Crystal & Space group & Theory & Result \\
\hline
Li2Fe3RuO8 & C2/m & r2SCAN+U & current spin polarization P (maximized over direction) 0.0 %; maximal altermagnetic spin-splitting energy 0.00 eV; average altermagnetic (AM) splitting of opposite-spin bands 0.000 eV \\
Na3NiCoMnO6 & Cm & r2SCAN+U & current spin polarization P (maximized over direction) 0.0 %; maximal altermagnetic spin-splitting energy 0.00 eV; average altermagnetic (AM) splitting of opposite-spin bands 0.000 eV \\
iron tantalum telluride Fe2TaTe4 & P-42m & r2SCAN meta-GGA & current spin polarization P (maximized over direction) 0.0 %; maximal altermagnetic spin-splitting energy 0.00 eV; average altermagnetic (AM) splitting of opposite-spin bands 0.000 eV; energy of the lowest non-altermagnetic order relative to the lowest altermagnetic order -1.9 meV per magnetic atom \\
Cu2CoBr4 & I-42m & r2SCAN+U+rVV10 & current spin polarization P (maximized over direction) 0.0 %; maximal altermagnetic spin-splitting energy 0.00 eV; average altermagnetic (AM) splitting of opposite-spin bands 0.000 eV \\
strontium ruthenium fluoride SrRuF5 & C2/c & r2SCAN meta-GGA & current spin polarization P (maximized over direction) 0.0 %; maximal altermagnetic spin-splitting energy 0.00 eV; average altermagnetic (AM) splitting of opposite-spin bands 0.000 eV; energy of the lowest non-altermagnetic order relative to the lowest altermagnetic order -121.4 meV per magnetic atom \\
barium vanadium sulfide & Cmc21 & r2SCAN meta-GGA & current spin polarization P (maximized over direction) 0.0 %; maximal altermagnetic spin-splitting energy 0.00 eV; average altermagnetic (AM) splitting of opposite-spin bands 0.000 eV; energy of the lowest non-altermagnetic order relative to the lowest altermagnetic order -28.9 meV per magnetic atom \\
RbMn2AsPo & P4/nmm & r2SCAN meta-GGA & current spin polarization P (maximized over direction) 0.0 %; maximal altermagnetic spin-splitting energy 0.00 eV; average altermagnetic (AM) splitting of opposite-spin bands 0.000 eV \\
CoCrBr4 & P21212 & r2SCAN+U+rVV10 & current spin polarization P (maximized over direction) 0.0 %; maximal altermagnetic spin-splitting energy 0.00 eV; average altermagnetic (AM) splitting of opposite-spin bands 0.000 eV; energy of the lowest non-altermagnetic order relative to the lowest altermagnetic order -12.9 meV per magnetic atom \\
potassium chromium oxide KCr3O8 & C2/m & r2SCAN+U & current spin polarization P (maximized over direction) 0.0 %; maximal altermagnetic spin-splitting energy 0.00 eV; average altermagnetic (AM) splitting of opposite-spin bands 0.000 eV \\
double perovskite Ca3OsO6 & - & r2SCAN meta-GGA & current spin polarization P (maximized over direction) 0.0 %; maximal altermagnetic spin-splitting energy 0.00 eV; average altermagnetic (AM) splitting of opposite-spin bands 0.000 eV; energy of the lowest non-altermagnetic order relative to the lowest altermagnetic order -33.6 meV per magnetic atom \\
sodium hafnium vanadium fluoride NaHf2VF11 & C2/m & r2SCAN+U & current spin polarization P (maximized over direction) 0.0 %; maximal altermagnetic spin-splitting energy 0.00 eV; average altermagnetic (AM) splitting of opposite-spin bands 0.000 eV \\
strontium molybdate(IV) & P-1 & r2SCAN+U & current spin polarization P (maximized over direction) 0.0 %; maximal altermagnetic spin-splitting energy 0.00 eV; average altermagnetic (AM) splitting of opposite-spin bands 0.000 eV \\
lutetium ruthenium oxide Lu2Ru2O7 & Fd-3m & r2SCAN meta-GGA & current spin polarization P (maximized over direction) 0.0 %; maximal altermagnetic spin-splitting energy 0.00 eV; average altermagnetic (AM) splitting of opposite-spin bands 0.000 eV; energy of the lowest non-altermagnetic order relative to the lowest altermagnetic order 0.0 meV per magnetic atom \\
SrFe2OS2 & Pmmn & r2SCAN meta-GGA & current spin polarization P (maximized over direction) 0.0 %; maximal altermagnetic spin-splitting energy 0.00 eV; average altermagnetic (AM) splitting of opposite-spin bands 0.000 eV; energy of the lowest non-altermagnetic order relative to the lowest altermagnetic order -8.6 meV per magnetic atom \\
potassium tetrafluoromanganate(III) & C2/c & r2SCAN meta-GGA & current spin polarization P (maximized over direction) 0.0 %; maximal altermagnetic spin-splitting energy 0.00 eV; average altermagnetic (AM) splitting of opposite-spin bands 0.000 eV; energy of the lowest non-altermagnetic order relative to the lowest altermagnetic order -22.5 meV per magnetic atom \\
iron gallium oxide Fe2GaO4 & Imma & r2SCAN+U & current spin polarization P (maximized over direction) 0.0 %; maximal altermagnetic spin-splitting energy 0.00 eV; average altermagnetic (AM) splitting of opposite-spin bands 0.000 eV; energy of the lowest non-altermagnetic order relative to the lowest altermagnetic order -10.5 meV per magnetic atom \\